Computed values

1. Sc<sub>2</sub>Se<sub>3</sub> (R-3): PET-OMAD-S (machine-learned potential) lowest optical phonon frequency at Γ (imaginary shown as negative) 93.78 1/cm, mean κ<sub>lat</sub> (T = 300 K) 3.292 W m⁻¹ K⁻¹, lattice contribution to the thermal conductivity normal to the c axis at 300 K 3.614 W m⁻¹ K⁻¹, phonon thermal conductivity along the c-axis at 300 K 2.648 W m⁻¹ K⁻¹, direction-averaged lattice contribution to the thermal conductivity at 300 K with every element isotopically pure 3.328 W m⁻¹ K⁻¹
2. AgBS<sub>2</sub> (C2/c): PBEsol0 average volume per atom 19 Å³ per atom